[r2SCAN meta-GGA] rhombohedral Pa2Os3Si (R-3m): σ_abs/V for a small spherical nanoparticle in water at λ = 400–700 nm = 9.1 μm²/μm³, σ_abs/V for a small spherical nanoparticle in water at λ = 700–1350 nm = 2.9 μm²/μm³
[r2SCAN meta-GGA] tetragonal SrCa5Mg4 (P4/mmm): spectral width of the indefinite-permittivity range = 0.00 eV, average interband ε₂ between 800 and 2500 nm = 13